Simulation summary

crystal	space group	functional	maximum first-shell Zn–neighbour separation r_max [angstrom]
orthorhombic Cd3Zn2SSe4	Imm2	HSE06	2.503